Relaxed structures from a DFT study of Mg substituting for Si at the (011) twin boundary in MnP-type NiSi

They can include metastable forms and reference structures, such as a clean host or a free molecule. Learned potentials proposed many of the starting structures, and made any amorphous part.

A periodic cell (MgNi80Si79), relaxed in r2SCAN with the first 24 atoms held:
160
Lattice="5.111 6.4961 0 -5.111 6.4961 0 0 0 28.746" pbc="T T T"
Ni 1.278 2.086 0
Ni -1.278 2.733 0
Ni -1.278 5.334 0
Ni 3.833 5.334 0
Ni -3.833 5.981 0
Ni 1.278 5.981 0
Ni 1.278 8.582 0
Ni -1.278 9.229 0
Si -0.401 0.762 0.951
Si 0.401 4.01 0.951
Si -0.401 7.258 0.951
Si 0.401 10.507 0.951
Si -2.846 5.54 1.96
Si 2.265 5.54 1.96
Si -2.265 8.788 1.96
Si 2.846 8.788 1.96
Si -0.291 2.292 26.787
Si 0.291 5.54 26.787
Si -0.291 8.788 26.787
Si 0.291 12.036 26.787
Si -2.956 4.011 27.796
Si 2.155 4.01 27.796
Si -2.155 7.258 27.796
Si 2.956 7.258 27.796
Ni -1.219 4.209 2.686
Ni -3.893 7.458 2.686
Ni 1.219 7.457 2.684
Ni -1.219 10.706 2.683
Ni 1.315 3.66 3.07
Ni -1.318 6.907 3.07
Ni 3.796 6.907 3.068
Ni 1.316 10.156 3.067
Si -0.347 2.339 3.843
Si 0.344 5.588 3.839
Si -0.346 8.836 3.834
Si 0.344 12.083 3.84
Si -2.189 3.977 4.789
Si 2.926 3.974 4.787
Si -2.93 7.222 4.789
Si 2.191 7.222 4.786
Ni 1.241 2.675 5.586
Ni -1.247 5.924 5.589
Ni 3.871 5.922 5.587
Ni 1.24 9.171 5.579
Ni -1.318 2.091 5.926
Ni -3.799 5.335 5.922
Ni 1.319 5.334 5.914
Ni -1.317 8.582 5.91
Si 0.358 0.787 6.704
Si -0.362 4.036 6.694
Si 0.367 7.281 6.678
Si -0.362 10.524 6.698
Si -2.201 5.641 7.67
Si 2.925 5.647 7.665
Si -2.915 8.89 7.661
Si 2.181 8.894 7.663
Ni 1.244 4.344 8.42
Ni -1.232 7.58 8.406
Ni 3.867 7.598 8.447
Ni 1.228 10.841 8.446
Ni -1.323 3.756 8.76
Ni -3.807 7.015 8.781
Ni 1.308 6.994 8.753
Ni -1.316 10.249 8.774
Si 0.365 2.484 9.577
Si -0.341 5.676 9.595
Si 0.362 8.938 9.575
Si -0.378 12.195 9.585
Si -2.919 4.092 10.526
Si 2.206 4.081 10.534
Si -2.178 7.325 10.472
Si 2.87 7.308 10.505
Ni -1.313 2.711 11.196
Ni -3.891 6.007 11.285
Ni 1.259 6.032 11.295
Ni -1.224 9.266 11.29
Ni 1.415 2.102 11.558
Ni -1.408 5.535 11.612
Ni 3.772 5.483 11.698
Ni 1.311 8.72 11.683
Si -0.299 0.946 12.366
Si -0.283 7.358 12.408
Si 0.285 10.643 12.419
Mg 0.221 4.038 12.545
Si -2.933 5.686 13.408
Si -2.181 8.975 13.386
Si 2.964 9.027 13.386
Si 2.157 5.691 13.451
Ni 3.833 7.002 14.349
Ni -3.842 7.646 14.28
Ni -1.285 6.982 14.374
Ni 1.294 7.651 14.378
Ni 1.259 10.248 14.395
Ni -1.25 10.885 14.37
Ni 1.376 3.702 14.584
Ni -1.362 4.393 14.587
Si -0.386 2.451 15.303
Si 0.409 5.704 15.319
Si -0.407 8.952 15.316
Si 0.403 12.246 15.305
Si -2.285 7.475 16.314
Si 2.842 7.467 16.311
Si -2.897 4.227 16.379
Si 2.298 4.258 16.449
Ni 1.224 2.328 17.055
Ni -1.228 5.554 17.054
Ni 3.921 5.577 17.088
Ni 1.215 8.788 17.072
Ni -1.316 2.858 17.424
Ni -3.799 6.111 17.445
Ni 1.322 6.117 17.463
Ni -1.3 9.337 17.459
Si -0.335 0.952 18.221
Si 0.333 4.186 18.229
Si -0.352 7.407 18.222
Si 0.35 10.669 18.231
Si -2.192 5.772 19.162
Si 2.931 5.781 19.179
Si -2.927 9.025 19.163
Si 2.193 9.018 19.164
Ni -1.242 3.826 19.968
Ni -3.869 7.072 19.971
Ni 1.242 7.071 19.971
Ni -1.24 10.321 19.974
Ni 1.316 4.41 20.312
Ni -1.32 7.659 20.297
Ni 3.797 7.663 20.303
Ni 1.319 10.901 20.31
Si 0.365 2.462 21.079
Si -0.366 5.713 21.08
Si 0.365 8.953 21.081
Si -0.361 12.208 21.083
Si -2.916 7.32 22.047
Si 2.196 7.32 22.048
Si -2.191 4.072 22.05
Si 2.921 4.075 22.051
Ni -1.236 2.124 22.823
Ni -3.871 5.373 22.822
Ni 1.238 5.374 22.824
Ni -1.237 8.62 22.82
Ni 1.315 2.71 23.158
Ni -1.314 5.956 23.161
Ni 3.798 5.957 23.163
Ni 1.315 9.205 23.161
Si 0.371 0.76 23.959
Si -0.369 4.006 23.96
Si 0.369 7.255 23.959
Si -0.368 10.502 23.96
Si -2.901 5.597 24.905
Si 2.21 5.597 24.906
Si -2.209 8.845 24.904
Si 2.903 8.845 24.905
Ni 1.239 3.668 25.677
Ni -1.239 6.916 25.678
Ni 3.872 6.916 25.678
Ni 1.24 10.163 25.678
Ni -1.337 4.214 26.063
Ni -3.773 7.462 26.063
Ni 1.338 7.462 26.063
Ni -1.338 10.711 26.064

A periodic cell (MgNi80Si79), relaxed in r2SCAN with the first 24 atoms held:
160
Lattice="5.111 6.4961 0 -5.111 6.4961 0 0 0 28.746" pbc="T T T"
Ni 1.278 2.086 0
Ni -1.278 2.733 0
Ni -1.278 5.334 0
Ni 3.833 5.334 0
Ni -3.833 5.981 0
Ni 1.278 5.981 0
Ni 1.278 8.582 0
Ni -1.278 9.229 0
Si -0.401 0.762 0.951
Si 0.401 4.01 0.951
Si -0.401 7.258 0.951
Si 0.401 10.507 0.951
Si -2.846 5.54 1.96
Si 2.265 5.54 1.96
Si -2.265 8.788 1.96
Si 2.846 8.788 1.96
Si -0.291 2.292 26.787
Si 0.291 5.54 26.787
Si -0.291 8.788 26.787
Si 0.291 12.036 26.787
Si -2.956 4.011 27.796
Si 2.155 4.01 27.796
Si -2.155 7.258 27.796
Si 2.956 7.258 27.796
Ni -1.218 4.21 2.683
Ni -3.895 7.459 2.682
Ni 1.218 7.458 2.686
Ni -1.22 10.707 2.684
Ni 1.315 3.661 3.068
Ni -1.317 6.908 3.067
Ni 3.793 6.908 3.068
Ni 1.313 10.157 3.067
Si -0.347 2.34 3.839
Si 0.345 5.589 3.84
Si -0.352 8.838 3.837
Si 0.342 12.085 3.836
Si -2.189 3.978 4.783
Si 2.919 3.985 4.787
Si -2.928 7.228 4.784
Si 2.189 7.231 4.789
Ni 1.239 2.683 5.582
Ni -1.247 5.924 5.575
Ni 3.865 5.925 5.588
Ni 1.233 9.181 5.574
Ni -1.318 2.098 5.923
Ni -3.801 5.338 5.913
Ni 1.313 5.346 5.928
Ni -1.33 8.597 5.919
Si 0.362 0.796 6.688
Si -0.354 4.037 6.701
Si 0.343 7.295 6.674
Si -0.369 10.532 6.706
Si -2.2 5.651 7.647
Si 2.91 5.652 7.67
Si -2.929 8.928 7.67
Si 2.178 8.886 7.65
Ni -1.257 7.611 8.437
Ni 3.872 7.607 8.428
Ni 1.246 10.834 8.427
Ni 1.23 4.358 8.489
Ni 1.293 7.013 8.727
Ni -1.328 3.74 8.757
Ni -3.78 7.027 8.756
Ni -1.316 10.26 8.795
Si -0.439 5.711 9.511
Si -0.326 12.222 9.488
Si 0.354 2.448 9.605
Si 0.371 8.945 9.58
Si -2.907 4.065 10.528
Si -2.224 7.349 10.537
Si 2.875 7.29 10.513
Si 2.182 4.045 10.578
Ni 1.138 5.98 11.102
Ni -1.261 2.727 11.314
Ni -3.862 6.003 11.292
Ni -1.226 9.251 11.308
Ni 3.848 5.39 11.467
Ni 1.302 2.179 11.724
Ni -1.358 5.458 11.655
Ni 1.345 8.69 11.689
Si -0.343 0.79 12.431
Si 0.257 4.114 12.411
Si -0.272 7.362 12.415
Si 0.266 10.628 12.453
Mg 2.197 5.801 13.295
Si -2.935 5.709 13.409
Si -2.137 8.999 13.447
Si 2.942 8.892 13.462
Ni 1.239 3.686 14.408
Ni -1.27 4.373 14.36
Ni -1.261 6.994 14.385
Ni -3.793 7.626 14.368
Ni 1.312 10.258 14.388
Ni 3.932 7.038 14.494
Ni -1.214 10.848 14.528
Ni 1.263 7.714 14.56
Si 0.404 5.704 15.337
Si 0.462 12.213 15.344
Si -0.398 2.476 15.372
Si -0.393 8.956 15.375
Si -2.82 4.189 16.349
Si 2.279 4.235 16.301
Si -2.268 7.447 16.335
Si 2.827 7.455 16.356
Ni 3.914 5.55 17.042
Ni 1.237 2.313 17.057
Ni -1.209 5.533 17.082
Ni 1.221 8.781 17.111
Ni -1.31 2.833 17.49
Ni -3.769 6.081 17.473
Ni 1.314 6.076 17.479
Ni -1.316 9.34 17.459
Si -0.32 0.907 18.224
Si 0.353 4.153 18.233
Si -0.349 7.406 18.234
Si 0.348 10.657 18.231
Si -2.175 5.758 19.185
Si 2.939 5.76 19.158
Si -2.917 9.006 19.169
Si 2.189 9.01 19.196
Ni -1.233 3.809 19.985
Ni -3.861 7.056 19.982
Ni 1.25 7.056 19.979
Ni -1.236 10.308 19.974
Ni 1.326 4.4 20.306
Ni -1.313 7.646 20.314
Ni 3.806 7.643 20.303
Ni 1.321 10.897 20.313
Si 0.376 2.45 21.081
Si -0.358 5.697 21.088
Si 0.368 8.946 21.086
Si -0.363 12.193 21.083
Si -2.189 4.067 22.057
Si 2.924 4.065 22.051
Si -2.911 7.314 22.057
Si 2.2 7.316 22.052
Ni -1.231 2.119 22.823
Ni -3.87 5.368 22.824
Ni 1.245 5.368 22.824
Ni -1.233 8.614 22.829
Ni 1.319 2.705 23.163
Ni -1.309 5.951 23.168
Ni 3.8 5.952 23.163
Ni 1.318 9.199 23.166
Si 0.372 0.755 23.961
Si -0.363 4.002 23.962
Si 0.374 7.25 23.963
Si -0.365 10.498 23.962
Si -2.901 5.595 24.908
Si 2.212 5.596 24.907
Si -2.207 8.844 24.908
Si 2.904 8.844 24.906
Ni 1.241 3.666 25.679
Ni -1.238 6.914 25.679
Ni 3.874 6.915 25.678
Ni 1.241 10.162 25.679
Ni -1.336 4.213 26.064
Ni -3.772 7.462 26.065
Ni 1.339 7.461 26.066
Ni -1.337 10.71 26.064

A slab (MgNi80Si79), relaxed in r2SCAN with the first 24 atoms held:
160
Lattice="5.111 6.4961 0 -5.111 6.4961 0 0 0 40.47" pbc="T T F"
Si -0.293 2.347 19.711
Si 0.298 5.595 19.711
Si -0.293 8.843 19.711
Si 0.298 12.091 19.711
Si -2.95 4.055 20.719
Si 2.161 4.055 20.719
Si -2.156 7.303 20.719
Si 2.955 7.303 20.719
Ni 1.278 2.13 21.662
Ni -1.276 2.772 21.68
Ni -1.273 5.379 21.662
Ni 3.838 5.378 21.662
Ni -3.829 6.02 21.68
Ni 1.282 6.02 21.68
Ni 1.278 8.627 21.662
Ni -1.276 9.268 21.68
Si -0.399 0.802 22.62
Si 0.404 4.05 22.62
Si -0.399 7.298 22.62
Si 0.404 10.546 22.62
Si -2.842 5.568 23.636
Si 2.269 5.568 23.636
Si -2.263 8.816 23.636
Si 2.848 8.816 23.636
Mg 2.147 5.718 6.084
Si -2.946 5.696 6.535
Si 2.918 8.833 6.556
Si -2.185 8.997 6.561
Ni -1.27 7.007 7.272
Ni 1.297 10.24 7.283
Ni 1.233 3.684 7.366
Ni 3.876 7 7.37
Ni -1.337 4.356 7.466
Ni -3.754 7.604 7.541
Ni 1.306 7.652 7.614
Ni -1.338 10.85 7.562
Si -0.366 2.426 8.244
Si 0.373 5.667 8.152
Si -0.357 8.95 8.223
Si 0.362 12.158 8.211
Si -2.865 4.2 9.254
Si 2.221 4.224 9.26
Si -2.213 7.447 9.266
Si 2.881 7.475 9.28
Ni 1.241 2.282 10.035
Ni -1.222 5.518 10.025
Ni 3.883 5.537 10.01
Ni 1.228 8.783 10.053
Ni 1.303 6.109 10.317
Ni -1.305 2.853 10.383
Ni -3.791 6.096 10.351
Ni -1.306 9.352 10.352
Si -0.349 0.91 11.133
Si 0.37 4.174 11.136
Si -0.355 7.412 11.132
Si 0.351 10.671 11.132
Si -2.197 5.803 12.089
Si 2.909 5.799 12.077
Si -2.907 9.057 12.095
Si 2.196 9.06 12.108
Ni -1.233 3.865 12.885
Ni -3.867 7.111 12.885
Ni 1.244 7.108 12.88
Ni -1.237 10.358 12.892
Ni 1.323 4.445 13.223
Ni -1.312 7.692 13.212
Ni 3.797 7.693 13.21
Ni 1.316 10.95 13.211
Si 0.366 2.5 13.998
Si -0.357 5.749 13.997
Si 0.365 9 13.999
Si -0.365 12.247 13.995
Si -2.195 4.117 14.962
Si 2.92 4.116 14.97
Si -2.912 7.363 14.965
Si 2.197 7.363 14.961
Ni -1.237 2.17 15.736
Ni -3.871 5.419 15.737
Ni 1.241 5.418 15.742
Ni -1.235 8.665 15.741
Ni 1.317 2.751 16.085
Ni -1.311 6 16.083
Ni 3.798 6.002 16.083
Ni 1.317 9.246 16.085
Si 0.368 0.804 16.876
Si -0.365 4.051 16.876
Si 0.37 7.299 16.878
Si -0.363 10.549 16.877
Si -2.903 5.648 17.824
Si 2.209 5.648 17.827
Si -2.202 8.897 17.826
Si 2.908 8.896 17.824
Ni 1.242 3.717 18.601
Ni -1.237 6.965 18.601
Ni 3.874 6.965 18.6
Ni 1.243 10.213 18.601
Ni -1.334 4.27 18.977
Ni -3.773 7.518 18.977
Ni 1.339 7.519 18.98
Ni -1.333 10.767 18.979
Ni -1.215 4.238 24.355
Ni -3.89 7.486 24.355
Ni 1.221 7.486 24.355
Ni -1.215 10.735 24.355
Ni 1.318 3.692 24.743
Ni -1.312 6.94 24.743
Ni 3.799 6.94 24.743
Ni 1.318 10.188 24.743
Si -0.34 2.37 25.515
Si 0.346 5.619 25.515
Si -0.34 8.867 25.515
Si 0.346 12.115 25.516
Si -2.186 4.018 26.464
Si 2.925 4.018 26.464
Si -2.919 7.266 26.464
Si 2.192 7.266 26.464
Ni 1.244 2.715 27.267
Ni -1.238 5.963 27.267
Ni 3.873 5.963 27.267
Ni 1.244 9.211 27.267
Ni -1.315 2.132 27.596
Ni -3.79 5.38 27.596
Ni 1.321 5.38 27.596
Ni -1.315 8.628 27.596
Si 0.357 0.827 28.376
Si -0.351 4.075 28.376
Si 0.357 7.323 28.376
Si -0.351 10.571 28.376
Si -2.192 5.676 29.345
Si 2.919 5.676 29.345
Si -2.913 8.923 29.345
Si 2.198 8.924 29.345
Ni 1.252 4.366 30.131
Ni -1.246 7.614 30.131
Ni 3.865 7.614 30.131
Ni 1.252 10.862 30.131
Ni -1.32 3.785 30.439
Ni -3.785 7.033 30.439
Ni 1.326 7.033 30.439
Ni -1.32 10.281 30.439
Si 0.34 2.474 31.21
Si -0.333 5.721 31.21
Si 0.34 8.97 31.21
Si -0.334 12.217 31.21
Si -2.898 3.955 32.262
Si 2.213 3.955 32.261
Si -2.207 7.203 32.262
Si 2.904 7.203 32.262
Ni -1.206 2.643 32.953
Ni -3.9 5.891 32.953
Ni 1.211 5.891 32.953
Ni -1.206 9.139 32.952
Ni 1.279 2.009 33.189
Ni -1.272 5.257 33.189
Ni 3.839 5.257 33.189
Ni 1.279 8.505 33.189
Si -0.4 0.707 33.965
Si 0.406 3.955 33.965
Si -0.4 7.203 33.965
Si 0.406 10.451 33.965

A slab (MgNi80Si79), relaxed in r2SCAN with the first 24 atoms held:
160
Lattice="5.111 6.4961 0 -5.111 6.4961 0 0 0 40.47" pbc="T T F"
Si -0.293 2.347 19.711
Si 0.298 5.595 19.711
Si -0.293 8.843 19.711
Si 0.298 12.091 19.711
Si -2.95 4.055 20.719
Si 2.161 4.055 20.719
Si -2.156 7.303 20.719
Si 2.955 7.303 20.719
Ni 1.278 2.13 21.662
Ni -1.276 2.772 21.68
Ni -1.273 5.379 21.662
Ni 3.838 5.378 21.662
Ni -3.829 6.02 21.68
Ni 1.282 6.02 21.68
Ni 1.278 8.627 21.662
Ni -1.276 9.268 21.68
Si -0.399 0.802 22.62
Si 0.404 4.05 22.62
Si -0.399 7.298 22.62
Si 0.404 10.546 22.62
Si -2.842 5.568 23.636
Si 2.269 5.568 23.636
Si -2.263 8.816 23.636
Si 2.848 8.816 23.636
Si -2.921 5.673 6.575
Si 2.917 8.848 6.594
Si -2.168 8.958 6.638
Ni -1.252 6.962 7.347
Ni 1.293 10.241 7.315
Ni 1.241 3.652 7.398
Ni 3.843 6.968 7.389
Ni -1.319 4.348 7.533
Ni -3.744 7.574 7.56
Ni 1.333 7.663 7.631
Ni -1.345 10.8 7.687
Si 0.488 5.658 8.037
Si -0.353 2.386 8.218
Si -0.324 8.922 8.243
Si 0.355 12.15 8.236
Si -2.871 4.219 9.275
Si 2.175 4.242 9.288
Si -2.226 7.449 9.291
Si 2.876 7.453 9.287
Ni 1.228 2.276 10.046
Ni -1.203 5.531 10.005
Ni 3.869 5.533 10.033
Ni 1.24 8.778 10.063
Ni 1.302 6.112 10.345
Ni -1.314 9.364 10.331
Ni -1.301 2.847 10.353
Ni -3.803 6.102 10.368
Si -0.361 0.913 11.144
Si 0.355 4.176 11.14
Si -0.364 7.422 11.122
Si 0.351 10.667 11.135
Si -2.189 5.803 12.075
Si 2.906 5.804 12.094
Si -2.904 9.059 12.094
Si 2.212 9.06 12.106
Ni -1.232 3.867 12.893
Ni -3.863 7.115 12.885
Ni 1.239 7.118 12.878
Ni -1.237 10.359 12.893
Ni 1.319 4.449 13.222
Ni -1.312 7.692 13.21
Ni 3.795 7.694 13.226
Ni 1.324 10.95 13.208
Si 0.368 2.502 13.998
Si -0.358 5.754 13.998
Si 0.366 9.005 13.996
Si -0.359 12.247 13.994
Si -2.194 4.118 14.968
Si 2.919 4.12 14.969
Si -2.913 7.367 14.964
Si 2.192 7.365 14.964
Ni -1.237 2.17 15.741
Ni -3.871 5.421 15.736
Ni 1.24 5.419 15.744
Ni -1.235 8.669 15.739
Ni 1.317 2.754 16.086
Ni -1.312 6.003 16.084
Ni 3.8 6.004 16.082
Ni 1.315 9.249 16.085
Si 0.371 0.806 16.876
Si -0.366 4.053 16.878
Si 0.37 7.302 16.879
Si -0.363 10.552 16.878
Si -2.903 5.649 17.823
Si 2.209 5.65 17.826
Si -2.203 8.899 17.825
Si 2.906 8.897 17.826
Ni 1.242 3.718 18.601
Ni -1.237 6.967 18.6
Ni 3.874 6.967 18.6
Ni 1.242 10.213 18.602
Ni -1.334 4.271 18.979
Ni -3.773 7.519 18.978
Ni 1.339 7.519 18.981
Ni -1.334 10.768 18.98
Ni -1.214 4.237 24.353
Ni -3.89 7.487 24.355
Ni 1.221 7.486 24.357
Ni -1.215 10.735 24.358
Ni 1.319 3.693 24.744
Ni -1.312 6.94 24.742
Ni 3.798 6.94 24.742
Ni 1.318 10.188 24.744
Si -0.337 2.369 25.515
Si 0.344 5.618 25.517
Si -0.341 8.866 25.517
Si 0.347 12.117 25.511
Si -2.178 4.009 26.461
Si 2.925 4.015 26.465
Si -2.918 7.263 26.463
Si 2.19 7.262 26.463
Ni 1.245 2.713 27.267
Ni -1.239 5.957 27.266
Ni 3.873 5.959 27.264
Ni 1.245 9.21 27.263
Ni -1.309 2.123 27.594
Ni -3.786 5.371 27.584
Ni 1.317 5.374 27.599
Ni -1.318 8.628 27.601
Si 0.375 0.82 28.365
Si -0.352 4.069 28.385
Si 0.354 7.322 28.37
Si -0.35 10.568 28.373
Si -2.199 5.676 29.343
Si 2.917 5.656 29.34
Si 2.204 8.908 29.336
Si -2.921 8.926 29.356
Ni -1.252 7.615 30.136
Ni 3.878 7.599 30.09
Ni 1.257 10.845 30.114
Ni 1.246 4.362 30.154
Ni -1.328 3.777 30.443
Ni -3.782 7.035 30.44
Ni 1.33 7.021 30.42
Ni -1.314 10.276 30.44
Si 0.305 2.451 31.244
Si -0.36 5.728 31.196
Si 0.348 8.953 31.206
Si -0.313 12.209 31.206
Si 2.943 7.24 32.201
Si 2.215 3.924 32.259
Si -2.897 3.975 32.268
Si -2.206 7.205 32.29
Ni 1.237 5.886 32.872
Ni -1.192 9.134 32.931
Ni -1.223 2.658 33.02
Ni -3.91 5.902 32.978
Ni 1.272 2.018 33.215
Ni -1.262 5.272 33.186
Ni 3.824 5.27 33.173
Ni 1.284 8.514 33.208
Si 0.416 3.992 33.987
Si 0.391 10.454 33.955
Si -0.352 0.709 34.094
Si -0.392 7.207 34.051
Mg 2.331 6.916 34.95

A slab (MgNi80Si79), relaxed in r2SCAN with the first 24 atoms held:
160
Lattice="5.111 6.4961 0 -5.111 6.4961 0 0 0 40.47" pbc="T T F"
Si -0.293 2.347 19.711
Si 0.298 5.595 19.711
Si -0.293 8.843 19.711
Si 0.298 12.091 19.711
Si -2.95 4.055 20.719
Si 2.161 4.055 20.719
Si -2.156 7.303 20.719
Si 2.955 7.303 20.719
Ni 1.278 2.13 21.662
Ni -1.276 2.772 21.68
Ni -1.273 5.379 21.662
Ni 3.838 5.378 21.662
Ni -3.829 6.02 21.68
Ni 1.282 6.02 21.68
Ni 1.278 8.627 21.662
Ni -1.276 9.268 21.68
Si -0.399 0.802 22.62
Si 0.404 4.05 22.62
Si -0.399 7.298 22.62
Si 0.404 10.546 22.62
Si -2.842 5.568 23.636
Si 2.269 5.568 23.636
Si -2.263 8.816 23.636
Si 2.848 8.816 23.636
Si -2.956 5.698 6.503
Si 2.155 5.698 6.504
Si -2.151 8.947 6.504
Si 2.96 8.947 6.505
Ni 1.283 3.752 7.288
Ni -1.279 7 7.287
Ni 3.832 7 7.287
Ni 1.283 10.248 7.288
Ni -1.343 4.389 7.516
Ni -3.764 7.637 7.515
Ni 1.347 7.636 7.515
Ni -1.343 10.885 7.516
Si -0.347 2.451 8.212
Si 0.352 5.699 8.213
Si -0.347 8.947 8.212
Si 0.352 12.196 8.213
Si -2.886 4.214 9.263
Si 2.226 4.214 9.263
Si -2.221 7.462 9.262
Si 2.89 7.462 9.262
Ni 1.233 2.28 10.028
Ni -1.228 5.528 10.028
Ni 3.882 5.529 10.028
Ni 1.233 8.776 10.028
Ni -1.305 2.856 10.346
Ni -3.802 6.104 10.346
Ni 1.31 6.104 10.346
Ni -1.305 9.352 10.346
Si -0.355 0.919 11.13
Si 0.36 4.167 11.13
Si -0.355 7.415 11.13
Si 0.36 10.663 11.13
Si -2.197 5.808 12.094
Si 2.914 5.809 12.094
Si -2.909 9.056 12.094
Si 2.202 9.056 12.094
Ni -1.237 3.865 12.883
Ni -3.87 7.113 12.883
Ni 1.241 7.113 12.883
Ni -1.237 10.361 12.883
Ni 1.318 4.45 13.21
Ni -1.314 7.698 13.21
Ni 3.797 7.698 13.21
Ni 1.318 10.946 13.21
Si 0.365 2.505 13.999
Si -0.36 5.753 13.999
Si 0.365 9.002 13.999
Si -0.36 12.249 13.999
Si -2.194 4.115 14.963
Si 2.917 4.115 14.963
Si -2.913 7.363 14.963
Si 2.199 7.363 14.963
Ni -1.237 2.169 15.738
Ni -3.87 5.417 15.738
Ni 1.241 5.417 15.738
Ni -1.236 8.665 15.739
Ni 1.317 2.75 16.085
Ni -1.312 5.998 16.085
Ni 3.799 5.998 16.085
Ni 1.317 9.246 16.085
Si 0.368 0.803 16.877
Si -0.364 4.051 16.876
Si 0.369 7.299 16.876
Si -0.364 10.547 16.876
Si -2.904 5.648 17.826
Si 2.208 5.648 17.825
Si -2.203 8.896 17.825
Si 2.908 8.896 17.825
Ni 1.242 3.716 18.601
Ni -1.238 6.965 18.601
Ni 3.873 6.964 18.601
Ni 1.242 10.212 18.6
Ni -1.333 4.27 18.977
Ni -3.772 7.518 18.978
Ni 1.339 7.518 18.977
Ni -1.334 10.766 18.976
Ni -1.213 4.24 24.349
Ni -3.886 7.488 24.358
Ni 1.218 7.488 24.36
Ni -1.216 10.732 24.355
Ni 1.316 3.691 24.737
Ni -1.31 6.939 24.742
Ni 3.796 6.939 24.736
Ni 1.318 10.188 24.749
Si -0.343 2.368 25.5
Si 0.346 5.617 25.522
Si -0.341 8.866 25.533
Si 0.349 12.118 25.509
Si -2.172 4.018 26.463
Si 2.915 4.008 26.461
Si -2.911 7.263 26.472
Si 2.183 7.265 26.466
Ni 1.227 2.698 27.242
Ni 3.869 5.962 27.23
Ni -1.229 5.964 27.272
Ni 1.255 9.214 27.277
Ni -1.307 2.12 27.575
Ni -3.779 5.382 27.582
Ni 1.325 5.379 27.604
Ni -1.313 8.641 27.622
Si 0.312 0.786 28.419
Si -0.347 4.064 28.387
Si 0.363 7.318 28.399
Si -0.351 10.603 28.361
Si -2.966 8.897 29.307
Si 2.24 8.891 29.335
Si -2.182 5.681 29.351
Si 2.946 5.68 29.353
Ni 1.308 10.803 30.012
Ni 1.249 4.377 30.132
Ni -1.242 7.6 30.133
Ni 3.856 7.629 30.167
Ni -1.4 10.162 30.293
Ni -3.74 7.077 30.415
Ni -1.3 3.805 30.462
Ni 1.337 7.052 30.468
Si 0.344 2.467 31.221
Si -0.331 5.741 31.225
Si 0.335 9.029 31.163
Mg -0.296 12.048 31.434
Si -2.944 4.102 32.239
Si 2.271 4.06 32.24
Si -2.245 7.237 32.276
Si 2.898 7.27 32.313
Ni -1.206 9.216 32.912
Ni -1.227 2.746 32.964
Ni 1.213 5.966 32.973
Ni 1.303 2.098 33.209
Ni -1.269 5.323 33.212
Ni 1.267 8.588 33.171
Ni -3.823 5.964 33.343
Ni 3.729 5.35 33.569
Si -0.409 0.837 33.934
Si 0.434 4.043 33.949
Si -0.41 7.281 33.935
Si 0.373 10.489 33.978
